First-principles data

[r2SCAN+rVV10] single Pd adatom on Si(111), with one CH3 on each top Si atom, unreacted adsorbed state (remark: this method missed its lab check; may include a change of the surface itself; an atom lies within the surface; a lower structure may have been missed): binding energy against the free atom (positive if bound) = 3.55 eV
[DFT (PBEsol)] single Ir adatom on α-cristobalite SiO2(101) with 4.9 Si-CH3 per nm², unreacted adsorbed state (remark: the same calculation in r2SCAN+rVV10 missed its lab check; rests on an intact structure that is metastable against reacting with the surface): binding energy against the free atom (positive if bound) = 0.54 eV
[r2SCAN+rVV10] single Mo adatom on uncoated GaN(101̄0), unreacted adsorbed state (remark: this method missed its lab check): binding energy against the free atom (positive if bound) = 2.61 eV
[rev-vdW-DF2] single Pt atom adsorbed on the bare (1̄11) surface of monoclinic HfO₂, unreacted adsorbed state (remark: the same calculation in r2SCAN+rVV10 missed its lab check; rests on an intact structure that is metastable against reacting with the surface; a lower structure may have been missed; the program warned about an electronic state): binding energy against the free atom (positive if bound) = 3.05 eV
[RPBE] individual Ni adatom on the Ru(0001) slab with all fcc sites occupied by H atoms, allowing chemical reaction with the surface (remark: the same calculation in r2SCAN+rVV10 missed its lab check; it reacts with the surface, and a lower structure may well be missing): binding energy against the free atom (positive if bound) = 2.83 eV
[rev-vdW-DF2] single Al adatom on hydroxylated α-Al2O3(0001), with 15.3 bridging OH per nm², unreacted adsorbed state (remark: the same calculation in r2SCAN+rVV10 missed its lab check): binding energy against the free atom (positive if bound) = 1.23 eV
[rev-vdW-DF2] a single Ti adatom on bare β-Si3N4(0001), including any reaction with the surface (remark: the same calculation in r2SCAN+rVV10 missed its lab check; it reacts with the surface, and a lower structure may well be missing; the surface is metastable, as it has a lower form): binding energy against the free atom (positive if bound) = 6.75 eV
[RPBE] a single Ru adatom on W(110), unreacted with the surface (remark: the same calculation in r2SCAN+rVV10 missed its lab check): binding energy against the free atom (positive if bound) = 6.13 eV
[DFT (PBEsol)] W monomer on Ti(0001), unreacted adsorbed state (remark: the same calculation in r2SCAN+rVV10 missed its lab check; includes a change of the slab's own moment; the program warned about an electronic state; the slab's magnetism may be an artefact): binding energy against the free atom (positive if bound) = 6.80 eV
[DFT (PBEsol)] a single Ta adatom on TiN(111), with a full layer of NH in the places of the next N, including any reaction with the surface (remark: the same calculation in r2SCAN+rVV10 missed its lab check; it reacts with the surface, and a lower structure may well be missing; an idealized termination): binding energy against the free atom (positive if bound) = 8.81 eV
[HSE06+D3(BJ)//r2SCAN+rVV10] individual iridium atom on otherwise adsorbate-free germanium (100) with rows of buckled dimers forming a p(2×2) structure, allowing chemical reaction with the surface (remark: the same calculation in r2SCAN+rVV10 missed its lab check; it reacts with the surface, and a lower structure may well be missing): binding energy against the free atom (positive if bound) = 5.19 eV
[DFT (PBEsol)] single Ru adatom on one-layer WSe₂, unreacted adsorbed state (remark: the same calculation in r2SCAN+rVV10 missed its lab check): binding energy against the free atom (positive if bound) = 3.07 eV
[r2SCAN+rVV10] isolated Mo adatom on the clean (001) surface of tetragonal β-Mo₂N-type W₂N, unreacted adsorbed state (remark: this method missed its lab check; rests on an intact structure that is metastable against reacting with the surface; the slab's magnetism may be an artefact; the surface is metastable, as it has a lower form): binding energy against the free atom (positive if bound) = 4.17 eV
[RPBE] W monomer on Rh(111), unreacted adsorbed state (remark: the same calculation in r2SCAN+rVV10 missed its lab check): binding energy against the free atom (positive if bound) = 5.91 eV
[DFT (PBEsol)] single Ta adatom on uncoated GaAs(110), allowing chemical reaction with the surface (remark: the same calculation in r2SCAN+rVV10 missed its lab check; it reacts with the surface, and a lower structure may well be missing): binding energy against the free atom (positive if bound) = 6.01 eV
[r2SCAN+rVV10] In monomer on Cu(100), unreacted adsorbed state (remark: this method missed its lab check): binding energy against the free atom (positive if bound) = 3.13 eV
[DFT (PBEsol)] single Mn adatom on one-layer WS₂, unreacted adsorbed state (remark: the same calculation in r2SCAN+rVV10 missed its lab check): binding energy against the free atom (positive if bound) = 1.02 eV
[r2SCAN+rVV10] a single Ti adatom on bare θ-TaN(0001), ending in Ta, unreacted with the surface (remark: this method missed its lab check; the program warned about an electronic state; the slab's magnetism may be an artefact): binding energy against the free atom (positive if bound) = 5.23 eV
[r2SCAN+rVV10] Ta monomer on Co(0001), unreacted adsorbed state (remark: this method missed its lab check): binding energy against the free atom (positive if bound) = 6.57 eV
[HSE06+D3(BJ)//r2SCAN+rVV10] single Al adatom on uncoated MgO(100), unreacted adsorbed state (remark: the same calculation in r2SCAN+rVV10 missed its lab check): binding energy against the free atom (positive if bound) = 1.52 eV
[HSE06+D3(BJ)//r2SCAN+rVV10] single Cu adatom on 4H-SiC(0001), with one H on each top Si atom, unreacted adsorbed state (remark: the same calculation in r2SCAN+rVV10 missed its lab check): binding energy against the free atom (positive if bound) = 0.46 eV
[HSE06+D3(BJ)//r2SCAN+rVV10] single Nb adatom on monolayer h-BN, unreacted adsorbed state (remark: the same calculation in r2SCAN+rVV10 missed its lab check): binding energy against the free atom (positive if bound) = 0.91 eV
[DFT (PBEsol)] a single Cu adatom on a free monolayer of MoS2, with one top S in 16 missing, unreacted with the surface (remark: the same calculation in r2SCAN+rVV10 missed its lab check): binding energy against the free atom (positive if bound) = 3.27 eV
[r2SCAN+rVV10] adsorbed Ta monomer on ML 1T-HfS₂, unreacted adsorbed state (remark: this method missed its lab check): binding energy against the free atom (positive if bound) = 5.18 eV